Simulation summary

monoclinic calcium magnesium dioxide (CaMgO2) [C2/m, no. 12] by r2SCAN+rVV10 => volume 11.5 Å³/atom
orthorhombic WSeF2 [Pccn, no. 56] by r2SCAN+U+rVV10 => net moment 0.00 μB/atom
CoRhBi3 [Cmmm] by DFT-LDA => volume 21.9 Å³/atom
rhombohedral Mn2FeRuO6 [R-3, no. 148] by r2SCAN+U => shear modulus 69 GPa, Young's modulus 180 GPa
monoclinic Mo2SiO7 [P2, no. 3] by r2SCAN+rVV10 => density 4.55 g/cm³, energy above competing phases 57 meV/atom, cohesive energy 6.03 eV/atom, states at Fermi level 0.15 per eV per atom
monoclinic Mn2WO5 [P2_1/c, no. 14] by r2SCAN+U => density 5.91 g/cm³, energy above competing phases 22 meV/atom
thiospinel CuTi2S4 [Fd-3m] by r2SCAN meta-GGA => net moment 0.11 μB/atom
triclinic BaCu3NbO5 [P-1, no. 2] by r2SCAN meta-GGA => energy of formation -1.86 eV/atom
tetragonal LiCuP2N4 (110) surface [I-4, no. 82] by r2SCAN meta-GGA => work function 5.10 eV
tetragonal Ca2GaNbN4 [I-4, no. 82] by r2SCAN meta-GGA => bulk modulus 97 GPa
orthorhombic phosphorus(V) oxide (P2O5) [Pmn2_1, no. 31], (010) surface plane by r2SCAN+rVV10 => surface energy 0.13 J/m2
ThCu5Sb3 [P21/m] by r2SCAN+rVV10 => calculated band gap 0.00 eV
InGaV2O6 [P21] by r2SCAN+U => density 5.62 g/cm³, energy above competing phases 31 meV/atom
cubic Be7SiB2C2 [Fd-3m, no. 227] by r2SCAN meta-GGA => volume 7.6 Å³/atom
orthorhombic Mn3Co [Cmcm, no. 63] by r2SCAN meta-GGA => net moment 1.12 μB/atom
monoclinic KInSn4S10 [C2/m, no. 12] by r2SCAN+rVV10 => shear modulus 19 GPa, Young's modulus 48 GPa
monoclinic Ac2NiCrO6 [C2/m, no. 12] by r2SCAN+U => volume 12.3 Å³/atom
magnesium metasilicate ilmenite by DFT (PBEsol) => energy of formation -2.82 eV/atom; vs lab value: formation enthalpy -1486.6 kJ/mol, or -3.0815 eV/atom (ilmenite, 298 K)
monoclinic LuYMgSnO6 [P2_1, no. 4] by r2SCAN meta-GGA => electronic permittivity by r2SCAN 3.92
BaV2F12 [R-3m] by HSE06 hybrid DFT => volume 16.1 Å³/atom
triclinic Li3(B2H7)(BH4)2 [P1, no. 1] by r2SCAN meta-GGA => energy of formation -0.29 eV/atom
tetragonal CuHgO2 [I4_1/a, no. 88] by r2SCAN meta-GGA => largest altermagnetic splitting 0.29 eV, mean altermagnetic splitting 0.084 eV, lead of the best altermagnetic order over the best other 6.8 meV per magnetic atom
tetragonal Tl4TiO4 [P4/mbm, no. 127] by r2SCAN meta-GGA => calculated least direct gap 0.80 eV
monoclinic Ga5Ge2 [C2/m, no. 12] by r2SCAN meta-GGA => density 5.62 g/cm³, energy above competing phases 42 meV/atom, cohesive energy 3.09 eV/atom, states at Fermi level 0.17 per eV per atom